Simulation summary

rhombohedral Cl6Cs2LiSc (R-3m, No. 166), +1.2% biaxial strain in the (10-10) plane by DFT-PBEsol → total energy per atom referenced to zero strain 0.956 meV/atom, average in-plane stress (tensile positive) 0.475 GPa
AlCl3, sheet, -1% biaxial strain in its plane by DFT-PBEsol → total energy per atom referenced to zero strain 1.402 meV/atom, average in-plane stress (tensile positive) -0.555 N/m
anatase TiO2 (I41/amd), -1% biaxial strain in the (001) plane by DFT-PBEsol → total energy per atom referenced to zero strain 2.112 meV/atom, average in-plane stress (tensile positive) -2.772 GPa
monoclinic O6Si2Ti (C2, No. 5), -0.5% biaxial strain in the (100) plane by MACE-MPA-0 (machine-learned potential) → total energy per atom referenced to zero strain 0.179 meV/atom, average in-plane stress (tensile positive) -0.382 GPa
tetragonal NbO6Sr2Ti (P4/mmm, No. 123), +1.5% biaxial strain in the (110) plane by DFT-PBEsol → total energy per atom referenced to zero strain 5.475 meV/atom, average in-plane stress (tensile positive) 4.814 GPa
zinc-blende GeSi, +0.5% biaxial strain in the (001) plane by DFT-PBEsol → total energy per atom referenced to zero strain 0.484 meV/atom, average in-plane stress (tensile positive) 0.776 GPa
rutile F2Mg (P42/mnm, No. 136), -3.6% biaxial strain in the (001) plane, other dimensions held by PET-OMAD-S (machine-learned potential) → total energy per atom referenced to zero strain 21.88 meV/atom, average in-plane stress (tensile positive) -9.671 GPa
Ti4N4SO (Cm), +1.5% shear strain between [100] and [010] by MACE-MPA-0+D3(BJ) (machine-learned potential) → total energy per atom referenced to zero strain 0.166 meV/atom, shear stress σ_s 0.214 GPa
hexagonal C2Cr4SiZn (P-6m2, No. 187), -1.6% biaxial strain in the (0001) plane by PET-OMAD-S (machine-learned potential) → total energy per atom referenced to zero strain 5.615 meV/atom, average in-plane stress (tensile positive) -5.408 GPa
rhombohedral Cu3Ni2 (R-3m, No. 166), +3% uniaxial strain along [0001], other dimensions held by EAM (force field) → total energy per atom referenced to zero strain 8.929 meV/atom, uniaxial stress σ (positive in tension) 8.183 GPa
3C-CSi, +3.6% shear strain between [001] and [110] by PET-OMat-S+D3(BJ) (machine-learned potential) → total energy per atom referenced to zero strain 9.816 meV/atom, shear stress σ_s 8.613 GPa
tetragonal GaIn2N4Sc (I-4, No. 82), +2.4% biaxial strain in the (100) plane, other dimensions held by DFT-PBEsol → total energy per atom referenced to zero strain 14.85 meV/atom, average in-plane stress (tensile positive) 6.931 GPa
trigonal HfS3Se7Ti4 (P3m1, No. 156), +2.4% biaxial strain in the (0001) plane, other dimensions held by r²SCAN+D3(BJ) → total energy per atom referenced to zero strain 11.10 meV/atom, average in-plane stress (tensile positive) 3.451 GPa
hexagonal O3ScY (P63/mmc, No. 194), +1.6% uniaxial strain along [1-100], other dimensions held by DFT-PBE → total energy per atom referenced to zero strain 2.438 meV/atom, uniaxial stress σ (positive in tension) 3.841 GPa
tetragonal Cl5Cs3Zn (I4/mcm, No. 140), +0.5% uniaxial strain along [100] by SevenNet-l3i5 (machine-learned potential) → total energy per atom referenced to zero strain 0.031 meV/atom, uniaxial stress σ (positive in tension) 0.053 GPa
trigonal Al2NP (P3m1, No. 156), -2.25% biaxial strain in the (10-10) plane, other dimensions held by DFT (r2SCAN) → total energy per atom referenced to zero strain 15.43 meV/atom, average in-plane stress (tensile positive) -7.617 GPa